First-principles data

When an atomically thin sheet of O₃S₂SeSn₃ is calculated with PET-OMat-S (machine-learned potential), the energy of mixing from Sn3Se4S2 and Sn3S2O4 as such sheets is 36.84 meV/atom.

We ran DFT (PBEsol) on Fe substituting for Rh (12-fold site) in Rh3Si2 (P-3m1) (1 in 18) and found that its substitution energy is 1.17 eV.

When the orthorhombic PdPtSi₂(100) surface (Pmn2₁, No. 31) (3.5 Å film) is calculated with DFT (PBE), the density of states within about 0.2 eV of the Fermi level is 0.627 states/eV per atom.

We ran DFT (LDA) on the rhombohedral As₃Mg₂Sn₂(112̄0) surface (R3m, No. 160) (8.1 Å film) (remark: doubtful: it includes the strain energy of another functional's geometry) and found that its surface energy is 0.64 J/m².

We ran DFT (PBEsol) on hexagonal dilithium disulfide (P6₃/mmc, No. 194) and found that its density is 2.048 g/cm³, its mean distance to the nearest neighbour is 2.355 Å, its lattice constant a is 3.938 Å, its lattice constant c is 9.420 Å and its mean distance from S to its nearest neighbour is 2.148 Å.

When the trigonal FeH₈Mg₂Sr(101̄0) surface (P3̄m1, No. 164) (3.9 Å film) is calculated with DFT (PBE) (remark: doubtful), the distance between the film's outermost nuclei is 2.563 Å and the shortest distance between two atoms is 1.587 Å.

When orthorhombic Si₄Ta₃Ti (Fmmm, No. 69) is calculated with DFT (PBE), the volume is 15.6 Å³ per atom.

We ran DFT (PBEsol) on Bi(Si) in cubic CoNiSi (F4̄3m, No. 216) (1 in 8) and found that its density of states within about 0.4 eV of the Fermi level is 1.288 states/eV per atom, its spin polarisation near the Fermi level is -52.53 % and its largest spin moment on one atom is 1.247 μB.

When the rhombohedral AlInS₃(112̄0) surface (R3c, No. 161) (9.5 Å film) is calculated with DFT (PBEsol), the calculated band gap is 1.30 eV.

When Ta2Nb4O15 (Cm) is calculated with DFT (PBEsol), the hole mass (harmonic mean over directions) is 2.019 m_e and the energy of mixing from Ta2O5 and Nb2O5 in the Cm structure is -3.791 meV/atom.

We ran DFT (r2SCAN) on neutral V(Ga) in gallium monophosphide (32-atom cell, Ga-rich) and found that its formation energy is 4.80 eV.

When neutral V(Ni) (site 2 of 2) in hexagonal LaNaNi₄Si₂ (P6̄m2, No. 187) (32-atom cell) is calculated with DFT (r2SCAN), the density of states within about 0.4 eV of the Fermi level is 0.597 states/eV per atom.

Measurements on Pd (fcc, Fm-3m) find a mean surface energy of 2.1 J/m². When the (001) surface of Pd (Fm-3m) (17.6 Å film) is calculated with rVV10 (remark: doubtful: it includes the strain energy of another functional's geometry), the surface energy is 1.81 J/m².

When PbGe7 (Pmm2) is calculated with DFT (r2SCAN), the lattice constant a is 4.111 Å, the lattice constant b is 8.257 Å and the lattice constant c is 5.864 Å.

We ran DFT (PBE) on Li(Fe) in bcc elemental iron (Im3̄m, No. 229) (12.5% Li) and found that its lattice constant a is 2.834 Å, its mean distance from the doped site to its 8 nearest neighbours is 2.454 Å and its change in volume per atom is 0.130 %.

When the (11-20) surface of MgZn3O4 (R3m) (6.4 Å film) is calculated with DFT (PBEsol), the mean distance to the nearest neighbour is 1.898 Å, the distance between the film's outermost nuclei is 4.866 Å and the shortest distance between two atoms is 1.842 Å.

When rhombohedral K₂O₃Sn₂ is calculated with DFT (PBEsol) (remark: doubtful), the mean electronic relative permittivity is 5.454 and the long-wavelength refractive index (mean over directions) is 2.336.

When Ga(Pt) in cubic cesium hexaiodoplatinate(IV) (Fm3̄m, No. 225) (1 in 4) is calculated with r2SCAN+rVV10 (remark: doubtful: it includes the strain energy of another functional's geometry), the substitution energy is -0.40 eV.

We ran DFT (PBEsol) on the monoclinic cobalt monoaluminide(001) surface (C2/m, No. 12) (3.9 Å film) and found that its density of states within about 0.2 eV of the Fermi level is 1.096 states/eV per atom and its spin polarisation near the Fermi level is -30.84 %.

We ran DFT (PBEsol) on a neutral Ga vacancy (next to 8 Co and 6 Ga) in IrCo2Ga3 (P4/mmm) (24-atom cell) and found that its density of states within about 0.4 eV of the Fermi level is 0.464 states/eV per atom, its net spin moment of the cell is 0.000 μB and its largest spin moment on one atom is 0.000 μB.

When the orthorhombic As₂MoNb(100) surface (Imm2, No. 44) (10.0 Å film) is calculated with DFT (r2SCAN) (remark: doubtful: it includes the strain energy of another functional's geometry), the surface energy is 2.03 J/m².

We ran SevenNet-0 (machine-learned potential) on a neutral Y-on-Nb antisite in YNbO4 (P2/c) (24-atom cell, from the pure elements) and found that its formation energy is 3.01 eV.

In the lab, Na2O3Ti (cubic, Fm-3m) shows a formation enthalpy of -1552.7 kJ/mol (298 K). We ran DFT (PBEsol) on monoclinic Na₂O₃Ti (C2/c, No. 15) and found that its formation energy is -2.47 eV per atom.

We ran WC on a (100) slab of AsNbSi (about 10 Å thick, with Sn for the outermost As) and found that its work function is 4.22 eV.